Within r²SCAN, BeZn3STe3 (R3m) (remark: without LO-TO splitting) is found to have a maximum zone-center phonon frequency (no LO-TO splitting) of 424 cm⁻¹. Within r²SCAN, Rb2Sc2F4Br3Cl (I4mm) (remark: without LO-TO splitting) is found to have a maximum zone-center phonon frequency (no LO-TO splitting) of 560 cm⁻¹. Ba2IrO4 (I4/mmm) (-1.5% uniaxial strain along [110], other dimensions held) was studied in MACE-MPA-0 (machine-learned potential) (remark: without LO-TO splitting), where its maximum zone-center phonon frequency (no LO-TO splitting) equals 517 cm⁻¹. W2Mo2S7Se (P3m1) (-1.5% biaxial strain in the (0001) plane) was studied in PET-OMAD-S+D3(BJ) (machine-learned potential) (remark: without LO-TO splitting), where its maximum zone-center phonon frequency (no LO-TO splitting) equals 477 cm⁻¹. BaAgSn3 (I4mm) was studied in PBEsol (remark: without LO-TO splitting), where its maximum zone-center phonon frequency (no LO-TO splitting) equals 167 cm⁻¹. BeHg3TeS3 (R3m) (-2.4% uniaxial strain along [1-100]) was studied in HSE06 (remark: without LO-TO splitting), where its maximum zone-center phonon frequency (no LO-TO splitting) equals 513 cm⁻¹. Within PBEsol, CsPd2H (Fd-3m) (remark: without LO-TO splitting) is found to have a maximum zone-center phonon frequency (no LO-TO splitting) of 1153 cm⁻¹. Within PBEsol, CsHF (C2/m) (-0.75% uniaxial strain along [100]) (remark: without LO-TO splitting) is found to have a maximum zone-center phonon frequency (no LO-TO splitting) of 4006 cm⁻¹. Within HSE06, L21 ScCu2In (-2% biaxial strain in the (001) plane) (remark: without LO-TO splitting) is found to have a maximum zone-center phonon frequency (no LO-TO splitting) of 244 cm⁻¹. Within HSE06, NaIn3 (I4/mmm) (remark: without LO-TO splitting) is found to have a maximum zone-center phonon frequency (no LO-TO splitting) of 168 cm⁻¹. Within PET-MAD-S 1.6 (machine-learned potential), Fr2WOCl5 (I4mm) (at 4 GPa) (remark: without LO-TO splitting) is found to have a maximum zone-center phonon frequency (no LO-TO splitting) of 953 cm⁻¹. TaNb3Se2 (P4mm) (+3% biaxial strain in the (001) plane, other dimensions held) was studied in HSE06+D3(BJ) (remark: without LO-TO splitting), where its maximum zone-center phonon frequency (no LO-TO splitting) equals 273 cm⁻¹. Sr5EuMg2Ag4 (I4/mmm) was studied in r²SCAN (remark: without LO-TO splitting), where its maximum zone-center phonon frequency (no LO-TO splitting) equals 168 cm⁻¹. CsRbGeBr4 (I4mm) (-1% biaxial strain in the (110) plane) was studied in r²SCAN (remark: without LO-TO splitting), where its maximum zone-center phonon frequency (no LO-TO splitting) equals 135 cm⁻¹. Within r2SCAN+D3(BJ), LiVF6 (C2/m) (remark: without LO-TO splitting) is found to have a maximum zone-center phonon frequency (no LO-TO splitting) of 692 cm⁻¹. Within HSE06, Sr2CoAuN (P4/mmm) (remark: without LO-TO splitting) is found to have a maximum zone-center phonon frequency (no LO-TO splitting) of 764 cm⁻¹.